{"compound": "orthorhombic InBa₁₁Sb₃As₆", "space_group": "Iba2, orthorhombic", "system": "temperature: 300", "method": "Boltzmann equation in PET-MAD, on a structure that the potential relaxed and DFT didn't", "MLIP-BTE fraction of phonon thermal conductivity arising from intermode tunneling at 300 K [%]": 69.55, "four-phonon scattering fraction for heat-carrying phonons at 300 K (BTE, MLIP) [%]": 14.7, "MLIP-BTE mean free path Λ50 at 50% thermal conductivity accumulation at 300 K [nm]": 5.7, "MLIP lattice thermal conductivity in the a direction at 300 K from the phonon BTE [W/mK]": 0.30, "MLIP-BTE κl ∥ b at 300 K [W/mK]": 0.27, "c-axis lattice thermal conductivity at 300 K from the Boltzmann transport equation with a machine-learned potential [W/mK]": 0.31}
{"compound": "monoclinic BiYSb₂O₈", "space_group": "P2/c, monoclinic", "system": "temperature: 300", "method": "Boltzmann equation in PET-MAD, on a structure that the potential relaxed and DFT didn't", "MLIP-BTE fraction of phonon thermal conductivity arising from intermode tunneling at 300 K [%]": 8.32, "four-phonon scattering fraction for heat-carrying phonons at 300 K (BTE, MLIP) [%]": 6.0, "MLIP-BTE mean free path Λ50 at 50% thermal conductivity accumulation at 300 K [nm]": 19.2, "MLIP lattice thermal conductivity in the a direction at 300 K from the phonon BTE [W/mK]": 4.34, "MLIP-BTE κl ∥ b at 300 K [W/mK]": 4.40, "c-axis lattice thermal conductivity at 300 K from the Boltzmann transport equation with a machine-learned potential [W/mK]": 6.18}
{"compound": "trigonal SnAl₃Ga₂KP₆", "space_group": "P3m1, trigonal", "system": "temperature: 300", "method": "Boltzmann equation in PET-MAD, on a structure that the potential relaxed and DFT didn't", "MLIP-BTE fraction of phonon thermal conductivity arising from intermode tunneling at 300 K [%]": 0.81, "four-phonon scattering fraction for heat-carrying phonons at 300 K (BTE, MLIP) [%]": 9.6, "MLIP-BTE mean free path Λ50 at 50% thermal conductivity accumulation at 300 K [nm]": 42.8, "MLIP lattice thermal conductivity in the a direction at 300 K from the phonon BTE [W/mK]": 17.77, "MLIP-BTE κl ∥ b at 300 K [W/mK]": 17.77, "c-axis lattice thermal conductivity at 300 K from the Boltzmann transport equation with a machine-learned potential [W/mK]": 2.95}
{"compound": "orthorhombic Bi₉GaBa₁₁", "space_group": "Iba2, orthorhombic", "system": "temperature: 300", "method": "Boltzmann equation in PET-MAD, on a structure that the potential relaxed and DFT didn't", "MLIP-BTE fraction of phonon thermal conductivity arising from intermode tunneling at 300 K [%]": 39.38, "four-phonon scattering fraction for heat-carrying phonons at 300 K (BTE, MLIP) [%]": 5.8, "MLIP-BTE mean free path Λ50 at 50% thermal conductivity accumulation at 300 K [nm]": 19.6, "MLIP lattice thermal conductivity in the a direction at 300 K from the phonon BTE [W/mK]": 0.38, "MLIP-BTE κl ∥ b at 300 K [W/mK]": 0.34, "c-axis lattice thermal conductivity at 300 K from the Boltzmann transport equation with a machine-learned potential [W/mK]": 0.36}
{"compound": "ZnGeN2", "space_group": "I-42d", "system": "temperature: 300", "method": "Boltzmann equation in PET-MAD, on a structure that the potential relaxed and DFT didn't", "MLIP-BTE fraction of phonon thermal conductivity arising from intermode tunneling at 300 K [%]": 1.00, "four-phonon scattering fraction for heat-carrying phonons at 300 K (BTE, MLIP) [%]": 3.0, "MLIP-BTE mean free path Λ50 at 50% thermal conductivity accumulation at 300 K [nm]": 302.4, "MLIP lattice thermal conductivity in the a direction at 300 K from the phonon BTE [W/mK]": 62.86, "MLIP-BTE κl ∥ b at 300 K [W/mK]": 62.86, "c-axis lattice thermal conductivity at 300 K from the Boltzmann transport equation with a machine-learned potential [W/mK]": 67.79}
{"compound": "Lu2HfO5", "space_group": "Imm2", "system": "temperature: 300", "method": "Boltzmann equation in PET-MAD, on a structure that the potential relaxed and DFT didn't", "MLIP-BTE fraction of phonon thermal conductivity arising from intermode tunneling at 300 K [%]": 7.36, "four-phonon scattering fraction for heat-carrying phonons at 300 K (BTE, MLIP) [%]": 6.9, "MLIP-BTE mean free path Λ50 at 50% thermal conductivity accumulation at 300 K [nm]": 24.0, "MLIP lattice thermal conductivity in the a direction at 300 K from the phonon BTE [W/mK]": 5.00, "MLIP-BTE κl ∥ b at 300 K [W/mK]": 3.77, "c-axis lattice thermal conductivity at 300 K from the Boltzmann transport equation with a machine-learned potential [W/mK]": 5.07}
{"compound": "monoclinic B₂Te₂O₉", "space_group": "P2/c, monoclinic", "system": "temperature: 300", "method": "Boltzmann equation in PET-MAD, on a structure that the potential relaxed and DFT didn't", "MLIP-BTE fraction of phonon thermal conductivity arising from intermode tunneling at 300 K [%]": 21.31, "four-phonon scattering fraction for heat-carrying phonons at 300 K (BTE, MLIP) [%]": 23.2, "MLIP-BTE mean free path Λ50 at 50% thermal conductivity accumulation at 300 K [nm]": 7.7, "MLIP lattice thermal conductivity in the a direction at 300 K from the phonon BTE [W/mK]": 2.67, "MLIP-BTE κl ∥ b at 300 K [W/mK]": 2.10, "c-axis lattice thermal conductivity at 300 K from the Boltzmann transport equation with a machine-learned potential [W/mK]": 1.89}
{"compound": "KCuO2", "space_group": "Cmcm", "system": "temperature: 300, grain: 50", "method": "Boltzmann equation in PET-MAD, on a structure that the potential relaxed and DFT didn't", "MLIP-BTE fraction of phonon thermal conductivity arising from intermode tunneling at 300 K [%]": 6.98, "four-phonon scattering fraction for heat-carrying phonons at 300 K (BTE, MLIP) [%]": 22.0, "MLIP-BTE mean free path Λ50 at 50% thermal conductivity accumulation at 300 K [nm]": 4.8, "MLIP lattice thermal conductivity in the a direction at 300 K from the phonon BTE [W/mK]": 1.01, "MLIP-BTE κl ∥ b at 300 K [W/mK]": 1.44, "c-axis lattice thermal conductivity at 300 K from the Boltzmann transport equation with a machine-learned potential [W/mK]": 8.87}